Simulation summary

r2SCAN gives SrLaAu3 (Cmcm) a states at the Fermi level per eV per atom of its element (Sr 4d) of 0.42, a states at the Fermi level per eV per atom of its element (La 5d) of 0.99, a states at the Fermi level per eV per atom of its element (La 4f) of 0.092 and a states at the Fermi level per eV per atom of its element (Au 5d) of 0.047. r2SCAN+SOC gives Cu2Pd7Mn2 (Imm2) a magnetic anisotropy constant of 0.25 MJ/m³ and a magnetic anisotropy energy of 0.13 meV per magnetic atom. r2SCAN gives Rh2Nb (Pnma) an interband ε2 (3 eV) of 32 and an interband ε2 (5 eV) of 11. r2SCAN gives Sn4Au3Li (P6_3mc) a resistivity times mean free path along worst axis of 35.0 ×10⁻¹⁶ Ω m².